Calculated properties

r2SCAN+rVV10 gives tetragonal Rb2MnF5Br [I4mm] an electron band mass of 1.20 m0. PBEsol predicts that monoclinic RbKTl2Ag4Te4 [C2/m] (remark: doubtful: the gap is so narrow that the bands may be inverted) has an electron band mass of 0.05 m0. MS-B86bl predicts that cubic LiTiPtIn [F-43m] has an electron band mass of 2.80 m0. TASK gives orthorhombic ScYN2 [Pmm2] (remark: doubtful) an electron band mass of 0.26 m0. PBEsol gives rhombohedral Cs3Na3As2 [R-3m] (remark: doubtful: the gap is so narrow that the bands may be inverted) an electron band mass of 0.13 m0. HSE06 gives TlIn4I5 [Immm] (remark: doubtful) an electron band mass of 0.29 m0. PBEsol predicts that rhombohedral LaIrH6 [R-3m] has an electron band mass of 0.57 m0. PBEsol predicts that trigonal KAgSnCl6 [P312] has an electron band mass of 0.89 m0.